When Ca6GaAu7 [P1, no. 1] (dopants far apart) is calculated with r²SCAN (remark: doubtful: the cells may differ in a second way, such as a distortion that only some of them made, so their differences needn't come from the stated change), the pair binding energy (negative = bound) is -0.221 eV.
When Al5B20C2N23 [P1, no. 1] (pair in the close arrangement) is calculated with HSE06 (remark: doubtful: it includes the strain energy of another functional's geometry), the pair binding energy (negative = bound) is -2.424 eV.
We ran r2SCAN-L on Mg10NiRh7Bi2 [I4/mmm] (close pair) (remark: doubtful: it includes the strain energy of another functional's geometry) and found that its pair binding energy (negative = bound) is 0.031 eV.
When ZrAl8B18 [R-3m, no. 166] (dopants far apart) is calculated with HSE06 (remark: doubtful: it includes the strain energy of another functional's geometry), the pair binding energy (negative = bound) is -0.104 eV.
We ran PBEsol on Sc3Ir6Al2Ga19 [C2, no. 5] (pair in the close arrangement) (remark: doubtful: the cells may differ in a second way, such as a distortion that only some of them made, so their differences needn't come from the stated change) and found that its pair binding energy (negative = bound) is -0.305 eV.
We ran HISS on Ge14Sb2Se19 [R3, no. 146] (dopants far apart) (remark: doubtful: it includes the strain energy of another functional's geometry) and found that its pair binding energy (negative = bound) is -0.402 eV.
We ran PBEsol on Tl5HgNb2S8 [C2, no. 5] (pair in the close arrangement) and found that its pair binding energy (negative = bound) is -0.763 eV.
We ran rVV10+U on Ag4Zn2Sn2S2Te5I [P1, no. 1] (pair in the close arrangement) (remark: doubtful: it includes the strain energy of another functional's geometry) and found that its pair binding energy (negative = bound) is -0.255 eV.
When Sc4CdGa11 [Ama2, no. 40] (dopants far apart) is calculated with HSEsol (remark: doubtful: it includes the strain energy of another functional's geometry), the pair binding energy (negative = bound) is 0.043 eV.
When CaCu4Al7Pb [P1] (far pair) is calculated with r²SCAN (remark: doubtful: the reference from which the result counts may be unsound), the pair binding energy (negative = bound) is 0.132 eV.
When Y7AuO12 [C2/c, no. 15] (dopants far apart) is calculated with GAM (remark: doubtful: it includes the strain energy of another functional's geometry), the pair binding energy (negative = bound) is 0.007 eV.
We ran r²SCAN on In7FeP8 [Fmm2, no. 42] (pair in the close arrangement) (remark: doubtful: the cells may be in different spin or electronic states, so their differences needn't come from the stated change) and found that its pair binding energy (negative = bound) is 1.646 eV.